First-principles data

trigonal Ag2PbAsI (P3m1) by MACE-MPA-0 (machine-learned potential) → E_f -0.16 eV/atom